First-principles data

Ag5Sb (Amm2) by DFT (r2SCAN) => permittivity at 633 nm (ε1) -16, permittivity at 633 nm (ε2) 16
HfAu6Zn6 (P6/mmm) by DFT (r2SCAN) => permittivity at 633 nm (ε1) -4.2, permittivity at 633 nm (ε2) 25
Ca4ZnAl (P4/mmm) by DFT (r2SCAN) => permittivity at 633 nm (ε1) -9.7, permittivity at 633 nm (ε2) 7.8
Sc4AgAl3 (P4/mmm) by DFT (r2SCAN) => permittivity at 633 nm (ε1) -3.4, permittivity at 633 nm (ε2) 23
YNi2Al5 (Immm) by DFT (r2SCAN) => permittivity at 633 nm (ε1) 5.2, permittivity at 633 nm (ε2) 29
Ti2Au8Zn (C2/m) by DFT (r2SCAN) => permittivity at 633 nm (ε1) 4.4, permittivity at 633 nm (ε2) 21
Cs2Hg2SnI4 (I4/mmm) by r²SCAN+rVV10 => permittivity at 633 nm (ε1) 5.6, permittivity at 633 nm (ε2) 3.5
BaAu6Sb4 (P-6) by DFT (r2SCAN) => permittivity at 633 nm (ε1) -3.9, permittivity at 633 nm (ε2) 22
LaHfIr2Zn (I-4m2) by DFT (r2SCAN) => permittivity at 633 nm (ε1) 7.6, permittivity at 633 nm (ε2) 22
La2Pt3AlSn4 (P-4m2) by DFT (r2SCAN) => permittivity at 633 nm (ε1) 3.7, permittivity at 633 nm (ε2) 19
Mg5Ag2In2 (Cmce) by DFT (r2SCAN) => permittivity at 633 nm (ε1) -28, permittivity at 633 nm (ε2) 16
NbW2 (P-3m1) by DFT (r2SCAN) => permittivity at 633 nm (ε1) -3.9, permittivity at 633 nm (ε2) 23
Pd8Ge2Bi (C2/m) by DFT (r2SCAN) => permittivity at 633 nm (ε1) -4.9, permittivity at 633 nm (ε2) 17
Y5Ni2Si (I4/mcm) by DFT (r2SCAN) => permittivity at 633 nm (ε1) -3.3, permittivity at 633 nm (ε2) 18
PrAlGe (I41md) by DFT (r2SCAN) => permittivity at 633 nm (ε1) 1.9, permittivity at 633 nm (ε2) 20
Mg2Zr2Zn15 (R-3m) by DFT (r2SCAN) => permittivity at 633 nm (ε1) 5.2, permittivity at 633 nm (ε2) 28
Lu2Au2In (P4/mbm) by DFT (r2SCAN) => permittivity at 633 nm (ε1) -11, permittivity at 633 nm (ε2) 19
CaZnGa (Pnma) by DFT (r2SCAN) => permittivity at 633 nm (ε1) 3.0, permittivity at 633 nm (ε2) 26
La3Co2In3 (C2/m) by DFT (r2SCAN) => permittivity at 633 nm (ε1) 2.3, permittivity at 633 nm (ε2) 22
Hf2Ir3Zn2 (C2/m) by DFT (r2SCAN) => permittivity at 633 nm (ε1) 9.3, permittivity at 633 nm (ε2) 20
Ba2MgPt4Ge3 (P-4m2) by DFT (r2SCAN) => permittivity at 633 nm (ε1) -3.3, permittivity at 633 nm (ε2) 9.3
Ca3RuC4 (C2/m) by DFT (r2SCAN) => permittivity at 633 nm (ε1) 11, permittivity at 633 nm (ε2) 9.5
Ba3Nb4O12 (Im-3m) by DFT (r2SCAN) => permittivity at 633 nm (ε1) 1.1, permittivity at 633 nm (ε2) 0.20
NbW (Cmmm) by DFT (r2SCAN) => permittivity at 633 nm (ε1) -3.9, permittivity at 633 nm (ε2) 25